bilayer of α-In2Se3-type Al2Te3 (fourfold side down) in AbBcA AcCbA stacking, stacking sequence read from the bottom up, capital letters denote anions
functional: optB86b-vdW
remark: not checked against measurements; rough, as the gap is nearly or fully closed; sensitive to the choice of valence shells
E − E(AbBcA BaAcB): 94.56 meV per unit cell
interlayer distance between facing atomic planes: 4.186 Å